{"formula": "HfSn5Se12", "sg": "C2", "xc": "DFT-HSE06", "remark": "doubtful: it includes the strain energy of another functional's geometry", "SnSe2–HfSe2 mixing energy (Fdd2 endmembers as reference) [meV/atom]": 49.90}